At the r2SCAN level, cubic Y2Zr2O7 (Fd-3m) shows a maximum phonon frequency of 791 cm⁻¹, a mean vibrational frequency of 326 cm⁻¹, a Debye temperature ΘD based on the mean phonon frequency ⟨ω⟩ of 625 K, a largest phonon band gap of 82 cm⁻¹, a zero-point vibrational energy of 60.6 meV per atom and a specific isochoric heat capacity cv at T = 298 K of 0.461 J/(g K).
At the r2SCAN level, cubic ordered Cd0.25Zn0.75Se (P-43m) shows a frequency-pressure slope of the highest phonon mode of 6.8 cm-1/GPa, a mode Grüneisen parameter γ of the highest optical phonon of 2.03, a minimum mode Grüneisen parameter for frequencies at or above 50 cm-1 of -1.7 and a bulk modulus B of 61 GPa.
At the r2SCAN level, hexagonal Al2(HPO3)3 (P63/m) shows a frequency of the strongest IR mode of 1208 cm⁻¹, an integrated intensity of the strongest infrared absorption band of 2144 km/mol, a total intensity of the IR-active modes of 10909 km/mol and a largest ωLO among the polar modes of 2538 cm⁻¹.
At the r2SCAN level, tetragonal Sc2VO4(AsO4) (I-4m2) shows a nearest-neighbour bond length d(As–O) of 1.68 Å, a nearest-neighbour bond length d(V–O) of 1.70 Å and a nearest-neighbour bond length d(Sc–O) of 2.13 Å.
At the r2SCAN level, triclinic LiHC2O2 (P-1) shows an rms displacement of Li along the a axis at 298 K of 0.145 Å, a root mean square displacement (RMSD) of Li along the crystallographic b axis at 298 K of 0.123 Å, a Li c-axis RMS displacement at 298 K of 0.118 Å, an rms displacement of H along the a axis at 298 K of 0.279 Å, a root mean square displacement (RMSD) of H along the crystallographic b axis at 298 K of 0.141 Å and a H c-axis RMS displacement at 298 K of 0.171 Å.
At the r2SCAN level, diopside (CaMgSi2O6) (C2/c) (600 K) shows a median phonon mean free path for heat conduction of 7.0 nm, a median group speed of heat-conducting phonon modes of 3.9 km/s and a median relaxation time of heat-carrying phonons of 1.9 ps.
At the r2SCAN+rVV10 level, orthorhombic Sr2CdAs2 (Cmc21) shows a specific isochoric heat capacity cv at T = 298 K of 0.276 J/(g K).
At the r2SCAN+rVV10 level, sulvanite-type Cu3TaTe4 (600 K) shows a cubic force at classical thermal amplitudes (% of harmonic) of 26, a four-phonon share of heat-carrying phonon scattering in per cent of 15 and a percentage of κ_lat carried by phonon coherences of 3.
According to r2SCAN, hexagonal ZrNbB4 (P6/mmm) has an a-axis resistivity at room temperature of 6.2 μΩ cm and a c-axis resistivity at room temperature of 7.8 μΩ cm.
At the r2SCAN level, CsV3O6(SeO3)2 (P63) (at 300 K) shows a 50% thermal conductivity accumulation frequency at 100 nm grain size of 46 cm⁻¹ and a 90% thermal conductivity accumulation frequency at 100 nm grain size of 250 cm⁻¹.
According to r2SCAN, pyrite-type SiN2 has a thermal-expansion term (dE_g/dT)_TE at room temperature of -0.08 meV/K, a band gap shift due to zero-point lattice expansion of -68 meV and a lattice-expansion term of the band-gap renormalisation at room temperature of -77 meV.
At the HSE06 + spin-orbit coupling level, hole carriers in trigonal SrAl2Ge2O8 (P-3) (remark: The holes are so heavy that they may hop rather than move in bands, which the calculation assumes) shows a maximum power factor divided by relaxation time at room temperature of 7.0 ×10¹⁰ W/(m K² s), a maximum power factor divided by relaxation time at 600 K of 7.2 ×10¹⁰ W/(m K² s) and a maximum power factor divided by relaxation time at 900 K of 9.4 ×10¹⁰ W/(m K² s).